- GeHf2O8Si in Cmmm, no. 65, neutral point defect H_i, 24 atoms per supercell: r²SCAN largest displacement magnitude among host-lattice atoms 0.293 Å
- Pt3S2Se6Zr in P3m1, no. 156, neutral point defect Li_i, 36 atoms per supercell: r2SCAN+D3(BJ) largest displacement magnitude among host-lattice atoms 0.158 Å
- Ag3F7Ti in R3m, no. 160, neutral point defect F_i, 33 atoms per supercell: r²SCAN largest displacement magnitude among host-lattice atoms 0.346 Å
- SSn3Zr5 in P6_3/mcm, no. 193, neutral point defect v_Zr (17-fold site), 36 atoms per supercell: r²SCAN largest displacement magnitude among host-lattice atoms 0.096 Å